Simulation summary

Calculations on the (11-20) surface of IrNi2Sb6 in P-31m (9.9 Å film) with r²SCAN yield an average nearest-neighbor distance ⟨dNN⟩ of 2.517 Å, a height difference between the highest and lowest nuclei in the film of 8.844 Å and a shortest interatomic distance of 2.448 Å. Calculations on the (010) facet of orthorhombic Ti5Nb intermetallic in Amm2, no. 38 (6.5 Å film) with r²SCAN yield an average nearest-neighbor distance ⟨dNN⟩ of 2.690 Å, a height difference between the highest and lowest nuclei in the film of 4.757 Å and a shortest interatomic distance of 2.648 Å. With PBEsol, we obtain for the (001) surface of AmP in Fm-3m (14.0 Å film) an average nearest-neighbor distance ⟨dNN⟩ of 2.793 Å, a height difference between the highest and lowest nuclei in the film of 11.21 Å and a shortest interatomic distance of 2.785 Å. Calculations on the (11-20) facet of trigonal RbLiRuF6 (rubidium lithium ruthenium fluoride) in P312, no. 149 (10.6 Å film) with r²SCAN yield an average nearest-neighbor distance ⟨dNN⟩ of 1.954 Å, a height difference between the highest and lowest nuclei in the film of 10.12 Å and a shortest interatomic distance of 1.681 Å. With r²SCAN, we obtain for the (110) facet of tetragonal TiCoAgAl intermetallic in P4mm, no. 99 (4.0 Å film) an average nearest-neighbor distance ⟨dNN⟩ of 2.444 Å, a height difference between the highest and lowest nuclei in the film of 2.358 Å and a shortest interatomic distance of 2.284 Å. With r²SCAN, we obtain for the (001) facet of orthorhombic UTcC2 (uranium technetium carbide) in Pnma, no. 62 (16.4 Å film) an average nearest-neighbor distance ⟨dNN⟩ of 2.131 Å, a height difference between the highest and lowest nuclei in the film of 15.79 Å and a shortest interatomic distance of 1.901 Å. With r²SCAN, we obtain for the (100) facet of tetragonal Pt2CuAl intermetallic in I4/mmm, no. 139 (4.0 Å film) an average nearest-neighbor distance ⟨dNN⟩ of 2.542 Å, a height difference between the highest and lowest nuclei in the film of 2.259 Å and a shortest interatomic distance of 2.524 Å. Calculations on a sheet of Ga4TeSeS2 in Pm (1 layer) with HSE06+D3 yield an average nearest-neighbor distance ⟨dNN⟩ of 2.393 Å, an out-of-plane distance between the outermost atoms of 5.038 Å, a unit cell dimension a of 3.757 Å and a lattice constant b of 6.468 Å.